r2SCAN on HSE06 geometries predicts that a Zn(Si) center in diamond cubic silicon (charge -1, spin 1/2, about Cs symmetry, nucleus: Si with 3 Si at 2.33 to 2.36 Å and 1 Zn at 2.36 Å, 3.87 Å from the atom with the most spin, mean of 2 alike) has an atomic spin population (Voronoi partitioning) of 0.037 electrons.

BEEF-vdW on rev-vdW-DF2 geometries gives an ordered monolayer of the thiol C12H26S (R-SH → RS* + ½ H2, R = dodecyl) on clean Au(111) single-crystal surface (3.92 molecules per nm², 2 per cell) (remark: not checked against measurements; without the herringbone reconstruction) a WF of the uncoated surface of 5.39 eV.

optB88-vdW//r2SCAN+rVV10 gives the reaction HexSH → C6H13* + S* + H* (in which further bonds part too; HexSH = hexanethiol) on bare Mo(110) (1.12 nm² cell) (remark: r2SCAN+rVV10 missed its lab check on barriers; crowded by its periodic images) an E_TS − E_IS, with the adsorbed state as initial state (IS) of 0.80 eV and an energy of the transition state with respect to the separated reactants of -1.27 eV.

LDA gives polar Pca2₁ ZrO2 containing Sr on 6.25% of cation sites together with compensating O-site vacancies on 3.12% of O sites ((001) film at 0% biaxial strain, one quasi-random Zr30Sr2O62 cell) (remark: not checked against measurements) an average low-frequency dielectric constant at constant strain of 25.2, a κ along the surface normal of the film (static, fixed strain) of 28.3, a mean electronic dielectric constant of 5.35, a long-axis (a) static dielectric constant, strain-clamped of 21.7, an ε_22^S (static) of 25.5 and an ε_c at fixed strain (static, polar axis) of 28.3.